DFT results

Compound & Space group & Method & Calculated widest band gap in the vicinity of the Fermi level [eV] & Calculated electronic gap between occupied and empty levels [eV] \\
\hline
barium gold oxide BaAu$_2$O$_2$ & Fddd & LMBJ & 2.242 & 2.242 \\